{"compound": "CuMg₄La", "space_group": "P6̄2m, hexagonal", "method": "r2SCAN", "magnetic moment [μB/atom]": 0.00}
{"compound": "Hf₃MgN₄", "space_group": "R3̄m, rhombohedral", "method": "r2SCAN", "volume [Å³/atom]": 11.4}
{"compound": "titanium monoboride", "space_group": "Pnma, orthorhombic", "method": "r2SCAN", "plasma energy in r2SCAN [eV]": 4.48, "resistivity at 300 K of a square wire 8 nm wide in r2SCAN [μΩ cm]": 14.8, "phonon-limited resistivity at 77 K by Ziman's formula in r2SCAN [μΩ cm]": 0.73, "Drude lifetime of the electrons at 300 K in r2SCAN [fs]": 15.5, "rise of the phonon-limited resistivity with temperature at 300 K in r2SCAN [% per K]": 0.467, "ratio of the highest to the lowest resistivity by direction": 2.56}
{"compound": "SnSiSe₃", "space_group": "C2/m, monoclinic", "method": "r²SCAN+rVV10", "formation energy [eV/atom]": -0.43}
{"compound": "GaAgSeS", "space_group": "Cc, monoclinic", "method": "self-consistent phonons (a learned potential corrected by r²SCAN, on DFT's structure as the potential relaxed it when warm)", "temperature from which it is stable by SCPH in a potential corrected to r2SCAN [K]": 0.0, "anharmonicity σ, without zero-point motion, at 300 K by SCPH in a potential corrected to r2SCAN": 0.27, "static frequency of the softest mode that doubles the cell at 300 K by SCPH in a potential corrected to r2SCAN [cm⁻¹]": 27, "static frequency of the lowest optical mode at Γ at 300 K by SCPH in a potential corrected to r2SCAN [cm⁻¹]": 28, "static frequency of the lowest optical mode at Γ, if it's polar, at 300 K by SCPH in a potential corrected to r2SCAN [cm⁻¹]": 28, "lowest static frequency in the superlattice at 300 K by SCPH in a potential corrected to r2SCAN [cm⁻¹]": 26}
{"compound": "MoSr₃N₄", "space_group": "C2/c, monoclinic", "method": "Boltzmann equation in r²SCAN", "share of the lattice thermal conductivity that is tunnelling between modes at 300 K by the Boltzmann equation in r2SCAN [%]": 22.13, "ratio of the lattice thermal conductivity in r2SCAN at 300 K in the best direction to that in the worst": 1.28, "lattice thermal conductivity in r2SCAN at 300 K in the worst direction [W/(m K)]": 1.62, "mean width of the phonons, as a share of their frequency, in r2SCAN at 300 K [%]": 2.7, "mean lattice thermal conductivity at 300 K by the Boltzmann equation in r2SCAN [W/(m K)]": 1.79}
{"compound": "2H-tungsten(IV) selenide", "method": "r²SCAN+D4", "density [g/cm³]": 9.08, "energy above competing phases [meV/atom]": -617, "observed": "density = 9.2 g/cm³"}
{"compound": "stannite-type SnCdCu₂Te₄", "method": "r²SCAN, harmonic", "root-mean-square displacement of Sn along one axis at 298 K by r2SCAN [Å]": 0.1099}